Q: What does DFT (PBEsol) give for orthorhombic Mg₄Sc₄ZnNi [Cmmm, #65]?
A: The calculated VBM–CBM gap is 0.0 eV.

Task: estimate the DFT (LDA) result for hexagonal fluorine [P6₃/m, #176] (under an applied pressure of 1 GPa).
Answer: atomic volume 11 Å^3/atom